formula, symmetry, functional, result
LiZnAsO4·H2O, "Pna2_1, orthorhombic", r²SCAN, square root of the a-axis mean-square displacement of H at 298 K 0.233 Å; b-axis RMS displacement of H at 298 K 0.247 Å; u_rms of H along c at 298 K 0.356 Å; square root of the a-axis mean-square displacement of As at 298 K 0.094 Å; b-axis RMS displacement of As at 298 K 0.094 Å; u_rms of As along c at 298 K 0.090 Å
Ta3B2, P4/mbm, r²SCAN, u_rms of Ta along c at 298 K 0.043 Å; rms vibrational amplitude of tantalum in a direction perpendicular to c at 298 K 0.043 Å; u_rms of B along c at 298 K 0.063 Å; rms vibrational amplitude of boron in a direction perpendicular to c at 298 K 0.063 Å
Ba2Zr3S8, "C2/m, monoclinic", r2SCAN+rVV10, square root of the a-axis mean-square displacement of Ba at 298 K 0.110 Å; b-axis RMS displacement of Ba at 298 K 0.126 Å; u_rms of Ba along c at 298 K 0.123 Å; square root of the a-axis mean-square displacement of Zr at 298 K 0.115 Å; b-axis RMS displacement of Zr at 298 K 0.108 Å; u_rms of Zr along c at 298 K 0.106 Å
trigonal Cr2S3, -, r²SCAN, u_rms of Cr along c at 298 K 0.073 Å; rms vibrational amplitude of chromium in a direction perpendicular to c at 298 K 0.072 Å; u_rms of S along c at 298 K 0.080 Å; rms vibrational amplitude of sulfur in a direction perpendicular to c at 298 K 0.074 Å
V3SiC, Cmcm, r²SCAN, square root of the a-axis mean-square displacement of V at 298 K 0.054 Å; b-axis RMS displacement of V at 298 K 0.063 Å; u_rms of V along c at 298 K 0.058 Å; square root of the a-axis mean-square displacement of Si at 298 K 0.062 Å; b-axis RMS displacement of Si at 298 K 0.062 Å; u_rms of Si along c at 298 K 0.058 Å
BaPdS2, "Cmcm, orthorhombic", r2SCAN+rVV10, square root of the a-axis mean-square displacement of S at 298 K 0.099 Å; b-axis RMS displacement of S at 298 K 0.106 Å; u_rms of S along c at 298 K 0.117 Å
Zn(AsF6)2, "P-1, triclinic", r2SCAN+rVV10, square root of the a-axis mean-square displacement of F at 298 K 0.136 Å; b-axis RMS displacement of F at 298 K 0.127 Å; u_rms of F along c at 298 K 0.137 Å
RbCdBr3, "Pnma, orthorhombic", r2SCAN+rVV10, square root of the a-axis mean-square displacement of Rb at 298 K 0.172 Å; b-axis RMS displacement of Rb at 298 K 0.151 Å; u_rms of Rb along c at 298 K 0.156 Å; square root of the a-axis mean-square displacement of Cd at 298 K 0.158 Å; b-axis RMS displacement of Cd at 298 K 0.133 Å; u_rms of Cd along c at 298 K 0.145 Å
KNO3 phase IV, Pnma, r²SCAN, square root of the a-axis mean-square displacement of O at 298 K 0.172 Å; b-axis RMS displacement of O at 298 K 0.154 Å; u_rms of O along c at 298 K 0.166 Å
Dy3CuSnSe7, "P6_3, hexagonal", r²SCAN, u_rms of Dy along c at 298 K 0.118 Å; rms vibrational amplitude of dysprosium in a direction perpendicular to c at 298 K 0.108 Å; u_rms of Cu along c at 298 K 0.203 Å; rms vibrational amplitude of copper in a direction perpendicular to c at 298 K 0.105 Å; u_rms of Sn along c at 298 K 0.086 Å; rms vibrational amplitude of tin in a direction perpendicular to c at 298 K 0.105 Å
Sr2MgBiSb, Cmc21, r2SCAN+rVV10, square root of the a-axis mean-square displacement of Bi at 298 K 0.097 Å; b-axis RMS displacement of Bi at 298 K 0.111 Å; u_rms of Bi along c at 298 K 0.107 Å; square root of the a-axis mean-square displacement of Sb at 298 K 0.093 Å; b-axis RMS displacement of Sb at 298 K 0.109 Å; u_rms of Sb along c at 298 K 0.148 Å
K2CoS2, "Ibam, orthorhombic", r2SCAN+rVV10, square root of the a-axis mean-square displacement of K at 298 K 0.146 Å; b-axis RMS displacement of K at 298 K 0.145 Å; u_rms of K along c at 298 K 0.142 Å; square root of the a-axis mean-square displacement of Co at 298 K 0.117 Å; b-axis RMS displacement of Co at 298 K 0.124 Å; u_rms of Co along c at 298 K 0.110 Å
briartite (Cu2FeGeS4), -, r²SCAN, u_rms of Cu along c at 298 K 0.118 Å; rms vibrational amplitude of copper in a direction perpendicular to c at 298 K 0.117 Å; u_rms of Fe along c at 298 K 0.106 Å; rms vibrational amplitude of iron in a direction perpendicular to c at 298 K 0.095 Å; u_rms of Ge along c at 298 K 0.087 Å; rms vibrational amplitude of germanium in a direction perpendicular to c at 298 K 0.086 Å
Y2CS, "R-3m, rhombohedral", r²SCAN, u_rms of Y along c at 298 K 0.064 Å; rms vibrational amplitude of yttrium in a direction perpendicular to c at 298 K 0.067 Å; u_rms of C along c at 298 K 0.077 Å; rms vibrational amplitude of carbon in a direction perpendicular to c at 298 K 0.078 Å; u_rms of S along c at 298 K 0.069 Å; rms vibrational amplitude of sulfur in a direction perpendicular to c at 298 K 0.073 Å
YSn2, Cmcm, r²SCAN, square root of the a-axis mean-square displacement of Y at 298 K 0.083 Å; b-axis RMS displacement of Y at 298 K 0.087 Å; u_rms of Y along c at 298 K 0.087 Å; square root of the a-axis mean-square displacement of Sn at 298 K 0.092 Å; b-axis RMS displacement of Sn at 298 K 0.112 Å; u_rms of Sn along c at 298 K 0.089 Å
O'3-NaNiO2, "C2/m, monoclinic", r2SCAN+U, square root of the a-axis mean-square displacement of O at 298 K 0.075 Å; b-axis RMS displacement of O at 298 K 0.066 Å; u_rms of O along c at 298 K 0.075 Å